Computed values

LDA run on Rb2BaSrSb2 in P-4m2 finished: electron band mass = 0.21 m0